Computed values

GGA-PBEsol predicts that LaLuO7Si2 in #5 has a lattice parameter along the a axis of 7.024 Å, a lattice constant b of 9.030 Å, a unit cell dimension c of 4.725 Å and a cell angle beta (conventional cell) of 100.8 °. GGA-PBE gives wurtzite ZnSe in P63mc a lattice parameter along the a axis of 4.046 Å and a unit cell dimension c of 6.644 Å. In the lab, it shows a = 3.98, c = 6.53 Å (wurtzite).